* (110) face of tungsten with one palladium atom incorporated substitutionally in its first atomic layer: rev-vdW-DF2 height of the palladium atom over the uppermost atoms of the pristine surface 0.06 Å, off-center displacement of Pd 0.06 Å, closest palladium–tungsten contact distance 2.75 Å, QTAIM charge of Pd -0.71 e, maximum host-atom displacement 0.07 Å
* fluorine substituting for oxygen in amorphous In2O3, at an O site originally bonded to In at 2.10 Å, In at 2.18 Å, In at 2.21 Å, In at 2.22 Å, Fermi level at the conduction band minimum, against ½F2 and ½O2: HISS (remark: a learned potential made the glass; not checked against measurements; one site in one model) formation energy of the defect in the +1 charge state -1.17 eV
* diffusion of the pair of substitutional S and a vacancy on Ni sites along the Σ5 (310)[001] symmetric tilt grain boundary in fluorite NiSi2: r²SCAN (remark: not checked against measurements; the defect's lowest form includes an antisite, and might come apart) defect formation energy at the boundary minus that of the same defect in bulk NiSi2 -2.99 eV
* Ir(C2H4)2(acac) adsorbed on Ir(211) precovered with 7.7 NH per nm², 1.82 nm² cell, acac: acetylacetonate: RPBE//rev-vdW-DF2 (remark: the same calculation in rev-vdW-DF2 missed its lab check on clean surfaces; it may split as it lands; it binds differently on the clean surface) coverage-induced change in adsorption energy from the clean surface (positive if weaker) 0.94 eV
* N2 on acac-precovered Mo(110) (2.3 acac/nm²), 1.75 nm² cell, acac: acetylacetonate: optB88-vdW//rev-vdW-DF2 (remark: the same calculation in rev-vdW-DF2 missed its lab check on clean surfaces; the layer rearranges into a higher form than its reference, and a lower one may exist; the layer has a lower arrangement that the search missed) adsorption energy E_ads (negative = bound) -1.11 eV
* monoclinic hafnium oxide, complex formed by the H interstitial and an In-for-Hf substitution, charge -1, spin 1/2, about C1 symmetry, nucleus: Hf with 7 O at 2.07 to 2.25 Å, 3.2 Å from the atom with the most spin: r2SCAN on HSE06 geometries (remark: this charge is never the stable one) local spin population from Voronoi analysis 0.153 electrons
* amorphous SiO2 with a surface OH density of 4.1 nm⁻², band of the symmetric C-H stretch of CH3 bonded to Si (2 modes per cell) at the reacting site after the step O-H* + SiMe3(OMe) → O-SiMe2(OMe)* + CH4, 1.5 nm² cell: rev-vdW-DF2 (remark: one small patch, and a learned potential made the glass; the product may have lower forms) mean length of the bonds involved in the stretch 1.102 Å
* Al,W co-doped antipolar orthorhombic Pbca Hf0.5Zr0.5O2 with 6.25% Al and 3.12% W on the cation sites, stress-free, one quasi-random Zr15Hf14Al2WO64 cell: HSE06 on r2SCAN+rVV10 geometries (remark: not checked against measurements) HOMO offset relative to the polar orthorhombic Pca2_1 phase, with levels aligned at the anions -0.10 eV, CBM position referenced to the CBM of the polar Pca21 phase, using anion alignment -0.04 eV
* C in Fd-3m, Si on C's site next to interstitial C, charge +1, spin 1/2, about Cs symmetry, nucleus: C with 3 C at 1.30 to 1.44 Å, part of the defect and with the most spin: HSE ¹³C Fermi contact term a 150 MHz, axial component b of the carbon-13 hyperfine tensor (A∥ = a + 2b) 69.4 MHz, local spin population from Voronoi analysis 0.592 electrons, local s-channel spin population (PAW-sphere projection) 0.032 electrons, p contribution to the site's PAW-sphere spin magnetisation 0.374 electrons
* hexagonal La2O3 in P-3m1, Hf on La's site next to a vacancy of O, charge +1, on the O site with 6 La at 2.73 Å: r²SCAN (remark: such values missed their lab check, which had only other elements) initial-state La 3d core-level binding energy shift relative to the pristine crystal for an atom 3.0 Å from the defect center -0.02 eV, initial-state La 3d core-level binding-energy shift relative to the perfect crystal (single atom 3.1 Å from the defect center, lower value of the 2 inequivalent sites at that distance) 0.03 eV, initial-state La 3d core-level binding energy shift relative to the pristine crystal for an atom 3.1 Å from the defect center (higher value of 2 inequivalent site types at that distance) 0.14 eV, initial-state La 3d core-level binding energy shift relative to the pristine crystal for an atom 3.2 Å from the defect center -0.04 eV, initial-state La 3d core-level binding energy shift relative to the pristine crystal for an atom 4.0 Å from the defect center 0.24 eV, initial-state La 3d core-level binding energy shift relative to the pristine crystal for an atom 4.3 Å from the defect center -0.03 eV
* Ta4N3 in I4/mmm, Cr interstitial, vacancy-ordered rock-salt structure: RPBE on r2SCAN geometries (remark: not checked against measurements) dissolution energy of Cr, referenced to bulk Cr 5.77 eV
* Pca2_1 HfO2:(La,Y) with 3.12% La and 3.12% Y on the cation sublattice and 1.56% charge-compensating V_O on the O sublattice, stress-free, one quasi-random Hf30LaYO63 cell, uniform polarization reversal through the tetragonal structure: r2SCAN+rVV10 (remark: this method missed its lab check; the tetragonal structure is distorted; real films switch at far lower fields) intrinsic switching field from the maximum slope of the energy path, forward 17.0 MV/cm, Ec (intrinsic, max. path slope, backward) 13.2 MV/cm